{"formula": "La₂Zn₃Hg₃Si₂", "sg": "C2", "xc": "AM05", "remark": "doubtful: it includes the strain energy of another functional's geometry", "enthalpy of mixing ΔH_mix from the I4mm end members LaZn₃Si and LaHg₃Si [meV atom⁻¹]": -16.48}